Computed values

## NiW3 (Pm-3m)
SCAN results
remark: doubtful: it includes the strain energy of another functional's geometry
E_form: 0.2 eV per atom

## Pb4SSe3 (I4/mmm)
GFN1-xTB (tight binding) results
average volume per atom: 25 Å³/atom